Simulation summary

Q: What does HSE give for BeP (C2/m)?
A: The calculated energy band gap is 0.0 eV.

Q: What does DFT-LDA give for C1 N4 Ta4 Ti1 (P3m1)?
A: The calculated energy band gap is 0.0 eV.

Q: What does LAK give for hafnium gallium carbide (Hf2GaC) (P63/mmc)?
A: The calculated energy band gap is 0.0 eV.

Q: What does r2SCAN+D3(BJ)-ATM give for K5NaO2Po (P4/mmm)?
A: The calculated energy band gap is 1.0 eV.

Q: What does B1WC give for gadolinium thallium sulfide (GdTlS2) (R-3m)?
A: The calculated energy band gap is 2.0 eV.

Task: estimate the r²SCAN result for Ga4AlP5 (Imm2).
Answer: calculated energy band gap 1.9 eV

Q: What does HSE give for the Hf-Rh-Pd-Zn compound HfRhPdZn (I-4m2) (keeping the HfRhNiZn lattice)?
A: The calculated energy band gap is 0.0 eV.

Q: What does HSE give for anti-ThCr2Si2-type Gd2BiO2 (biaxially strained by -2% in the (001) plane)?
A: The calculated energy band gap is 0.0 eV.

Task: estimate the HSEsol+SOC result for gold indium sulfide (AuInS4) (C2/m).
Answer: calculated energy band gap 0.0 eV

Task: estimate the DSH result for Mg3ZnO4 (Imm2) (at 4 GPa).
Answer: calculated energy band gap 6.1 eV

Q: What does DFT-LDA give for aluminum tin oxide (Al4SnO8) (C2/m)?
A: The calculated energy band gap is 3.4 eV.

Q: What does HSE give for SnSi7 (I-42m) (at 1 GPa)?
A: The calculated energy band gap is 1.0 eV.

Task: estimate the SCAN+rVV10 result for ScFePt2 (C2/m).
Answer: calculated energy band gap 0.0 eV

Task: estimate the SCAN0 result for BeZnSi2Bi4 (I-4).
Answer: calculated energy band gap 0.8 eV

Task: estimate the HSE result for strontium hafnium platinum oxide (Sr2HfPtO6) (C2/m).
Answer: calculated energy band gap 3.4 eV

Q: What does SG4 give for MgYScIn (F-43m)?
A: The calculated energy band gap is 0.0 eV.